When SnSiGeN4 [P21/m, no. 11] is calculated with PBEsol, the E_mix (ref. Si2GeN4 and Sn2GeN4, both P21/m) is 38.11 meV per atom.